DFT results

amorphous InGaZnO4, In atom (neighbours O at 2.02, 2.05, 2.08, 2.32 and 2.33 Å; nearest metal Ga at 3.13 Å; 5.38 Å from the defect) at an O vacancy (charge +1; the missing O was bonded to 1 Ga and 2 Zn; nearest metals Zn at 1.8 Å, Zn at 2.6 Å, Ga at 3.5 Å, Zn at 3.6 Å and Zn at 3.6 Å) by HSE06 on r2SCAN geometries (remark: not checked against measurements; a learned potential made the glass; it may ionize in a larger cell; this method's Ga and In couplings were 30 to 70% too small in two measured radicals; the isotropic part lacks core polarization; this form is never the stable one in HSE06) → isotropic part of the ¹¹⁵In hyperfine tensor 37.7 MHz, principal value of A(¹¹⁵In) with the smallest magnitude 37.1 MHz, principal hyperfine parameter A_ii of ¹¹⁵In (second largest in magnitude) 37.2 MHz, ¹¹⁵In A-tensor principal value (largest by absolute value) 38.7 MHz